{"compound": "uncovered TiN(100) surface", "system": "reaction AlMe3 → AlMe2* + Me* (dissociative adsorption), cell cross-section 1.16 nm² parallel to the surface", "method": "r²SCAN+rVV10", "remark": "its electronic state is in doubt", "TS bond length of the Al–C bond that is cleaved [angstrom]": 3.31, "lower bound on the imaginary frequency of the transition state [cm^-1]": 97}
{"compound": "bare Mo(110)", "system": "reaction AlMe2(OiPr) → AlMe(OiPr)* + Me* (dissociative adsorption), 1.12 nm² cell", "method": "r²SCAN+rVV10", "remark": "the saddle covers only a later part of the step", "TS bond length of the Al–C bond that is cleaved [angstrom]": 2.98, "lower bound on the imaginary frequency of the transition state [cm^-1]": 186}